Simulation summary

With r²SCAN, we obtain for AgNiS2 in R-3m a wavelength (dip in reflectance) of 670 nm and a reflectance (dip in reflectance) of 32 %.
Calculations on AgAu4ZnAl2 in #166 with r²SCAN yield a wavelength (dip in reflectance) of 490 nm and a reflectance (dip in reflectance) of 69 %.
Calculations on LaAgBiO in #129 with r²SCAN yield a wavelength (dip in reflectance) of 610 nm and a reflectance (dip in reflectance) of 20 %.
Calculations on Fe4RhPt in #216 with r²SCAN yield a wavelength (dip in reflectance) of 500 nm and a reflectance (dip in reflectance) of 54 %.
Calculations on Sr3LaMg8 in #160 with r²SCAN yield a wavelength (dip in reflectance) of 450 nm and a reflectance (dip in reflectance) of 48 %.
With r²SCAN, we obtain for Mg4PdSn3 in #123 a wavelength (dip in reflectance) of 420 nm and a reflectance (dip in reflectance) of 59 %.
With r²SCAN, we obtain for TmNi3Ga2 in #191 a wavelength (dip in reflectance) of 690 nm and a reflectance (dip in reflectance) of 60 %.
With r²SCAN, we obtain for Cu3Zn2Al2 in #166 a wavelength (dip in reflectance) of 610 nm and a reflectance (dip in reflectance) of 50 %.
With r²SCAN, we obtain for TaVGeC in #187 a wavelength (dip in reflectance) of 560 nm and a reflectance (dip in reflectance) of 49 %.
With r²SCAN, we obtain for SrGaGe in #187 a wavelength (dip in reflectance) of 640 nm and a reflectance (dip in reflectance) of 30 %.
Calculations on Mo5Sb4 in #87 with r²SCAN yield a wavelength (dip in reflectance) of 690 nm and a reflectance (dip in reflectance) of 46 %.
Calculations on Sn6SbAs2Te3 in #12 with r2SCAN+rVV10 yield a wavelength (dip in reflectance) of 530 nm and a reflectance (dip in reflectance) of 71 %.
Calculations on V4C3 in #65 with r²SCAN yield a wavelength (dip in reflectance) of 400 nm and a reflectance (dip in reflectance) of 43 %.
Calculations on MnFe2Ru in #216 with r²SCAN yield a wavelength (dip in reflectance) of 410 nm and a reflectance (dip in reflectance) of 58 %.
Calculations on HfTi3CN3 in #221 with r²SCAN yield a wavelength (dip in reflectance) of 450 nm and a reflectance (dip in reflectance) of 23 %.
With r²SCAN, we obtain for Sr3Ca12Al in #123 a wavelength (dip in reflectance) of 410 nm and a reflectance (dip in reflectance) of 46 %.
With r²SCAN, we obtain for Mg2RhGa in #194 a wavelength (dip in reflectance) of 630 nm and a reflectance (dip in reflectance) of 52 %.
Calculations on TiPt6Zn in #123 with r²SCAN yield a wavelength (dip in reflectance) of 630 nm and a reflectance (dip in reflectance) of 58 %.
With r²SCAN, we obtain for Sc3PtCu2In3 in #189 a wavelength (dip in reflectance) of 410 nm and a reflectance (dip in reflectance) of 39 %.
Calculations on LaMg6In4 in #187 with r²SCAN yield a wavelength (dip in reflectance) of 580 nm and a reflectance (dip in reflectance) of 65 %.
Calculations on AgTiTe3 in #11 with r2SCAN+rVV10 yield a wavelength (dip in reflectance) of 410 nm and a reflectance (dip in reflectance) of 31 %.
Calculations on YHf3 in P63/mmc with r²SCAN yield a wavelength (dip in reflectance) of 480 nm and a reflectance (dip in reflectance) of 49 %.
With r²SCAN, we obtain for cubic SmH2 a wavelength (dip in reflectance) of 750 nm and a reflectance (dip in reflectance) of 1 %.
Calculations on CrRh4Ir in Cmmm with r²SCAN yield a wavelength (dip in reflectance) of 390 nm and a reflectance (dip in reflectance) of 71 %.